DFT results

With r²SCAN, we obtain for a neutral Al vacancy (site 3 of 4) in kyanite (Al2SiO5) (P-1) (32-atom cell) a total magnetization of the cell of 3 μB and a maximum local spin moment of 0.459 μB.
With PBE, we obtain for a neutral missing Sb atom (site 4 of 5) in monoclinic gallium aluminum antimonide (Ga3Al2Sb5) (Cm) (cell size N_atoms = 30) (remark: doubtful) a total magnetization of the cell of 0.437 μB and a maximum local spin moment of 0.059 μB.